Nb$_5$P$_3$ in Pnma
functional: RPBE//rev-vdW-DF2
remark: not checked against measurements
harmonic Gibbs free energy of formation at 200 °C from solid Nb and black phosphorus: -0.868 eV per atom
harmonic Gibbs free energy of formation at 300 °C from solid Nb and black phosphorus: -0.861 eV per atom
harmonic Gibbs free energy of formation at 400 °C from solid Nb and black phosphorus: -0.855 eV per atom

MoP2 in Cmc21
functional: RPBE//rev-vdW-DF2
remark: not checked against measurements
harmonic Gibbs free energy of formation at 200 °C from solid Mo and black phosphorus: -0.491 eV per atom
harmonic Gibbs free energy of formation at 300 °C from solid Mo and black phosphorus: -0.485 eV per atom
harmonic Gibbs free energy of formation at 400 °C from solid Mo and black phosphorus: -0.479 eV per atom

iridium diphosphide (IrP$_2$) in P2$_1$/c
functional: r2SCAN+rVV10//rev-vdW-DF2
remark: not checked against measurements
harmonic Gibbs free energy of formation at 200 °C from solid Ir and black phosphorus: -0.789 eV per atom
harmonic Gibbs free energy of formation at 300 °C from solid Ir and black phosphorus: -0.782 eV per atom
harmonic Gibbs free energy of formation at 400 °C from solid Ir and black phosphorus: -0.774 eV per atom

tetragonal Nb$_4$N$_3$
functional: optB88-vdW//rev-vdW-DF2
remark: not checked against measurements
Gibbs energy of formation, harmonic approximation, 200 °C, N$_2$ pressure 1 bar, from solid Nb: -0.940 eV per atom
Gibbs energy of formation, harmonic approximation, 300 °C, N$_2$ pressure 1 bar, from solid Nb: -0.898 eV per atom
Gibbs energy of formation, harmonic approximation, 400 °C, N$_2$ pressure 1 bar, from solid Nb: -0.858 eV per atom